Calculated properties

Calculations on TiCrIn2F8 (P-1) (at 300 K) with r²SCAN+U+rVV10 yield a median speed (heat carriers along the best direction) of 1.8 km/s and a median lifetime (heat carriers along the best direction) of 0.61 ps.

With r²SCAN, we obtain for Ti4AlN3 MAX phase (at 300 K) a median speed (heat carriers along the worst direction) of 3.3 km/s and a median lifetime (heat carriers along the worst direction) of 17 ps.

With r²SCAN+U, we obtain for α-MnF4 (at 600 K) a median speed (heat carriers along the best direction) of 2.0 km/s and a median lifetime (heat carriers along the best direction) of 4.5 ps.

Calculations on BiCa2Sr2SbO (I4mm) (at 600 K) with r²SCAN+rVV10 yield a median speed (heat carriers along the best direction) of 2.0 km/s and a median lifetime (heat carriers along the best direction) of 6.8 ps.

Calculations on CrSBr (Pmmn) (at 300 K) with r²SCAN+rVV10 yield a median speed (heat carriers along the worst direction) of 0.85 km/s and a median lifetime (heat carriers along the worst direction) of 16 ps.

With r²SCAN, we obtain for SmO2H2Cl (Pnma) (at 300 K) a median speed (heat carriers along the worst direction) of 1.8 km/s and a median lifetime (heat carriers along the worst direction) of 22 ps.

With r²SCAN+rVV10, we obtain for trigonal Te (at 300 K) a median speed (heat carriers along the worst direction) of 0.99 km/s and a median lifetime (heat carriers along the worst direction) of 11 ps.

Calculations on YPSe3S (P-1) (at 300 K) with r²SCAN+rVV10 yield a median speed (heat carriers along the worst direction) of 1.1 km/s and a median lifetime (heat carriers along the worst direction) of 18 ps.

With r²SCAN+rVV10, we obtain for SnMgK2Te4 (I-42m) (at 300 K) a median speed (heat carriers along the best direction) of 1.2 km/s and a median lifetime (heat carriers along the best direction) of 9.7 ps.

With r²SCAN+U+rVV10, we obtain for MoOF3 (Cm) (at 300 K) a median speed (heat carriers along the best direction) of 2.6 km/s and a median lifetime (heat carriers along the best direction) of 2.8 ps.

Calculations on PbFCl-type GdOCl (at 600 K) with r²SCAN yield a median speed (heat carriers along the best direction) of 2.2 km/s and a median lifetime (heat carriers along the best direction) of 1.7 ps.

With r²SCAN+rVV10, we obtain for Al2Mg2Se5 (P-3m1) (at 300 K) a median speed (heat carriers along the best direction) of 1.9 km/s and a median lifetime (heat carriers along the best direction) of 11 ps.

Calculations on TiAgTeO6 (C2/c) (at 600 K) with r²SCAN yield a median speed (heat carriers along the worst direction) of 1.4 km/s and a median lifetime (heat carriers along the worst direction) of 7.4 ps.

Calculations on TbNaS2 (R-3m) (at 600 K) with r²SCAN yield a median speed (heat carriers along the best direction) of 1.7 km/s and a median lifetime (heat carriers along the best direction) of 3.5 ps.

Calculations on VSrO3Cl (Pnma) (at 300 K) with r²SCAN yield a median speed (heat carriers along the best direction) of 3.1 km/s and a median lifetime (heat carriers along the best direction) of 0.67 ps.

With r²SCAN+rVV10, we obtain for 1T-HfS2 (P-3m1) (at 300 K) a median speed (heat carriers along the best direction) of 2.6 km/s and a median lifetime (heat carriers along the best direction) of 24 ps.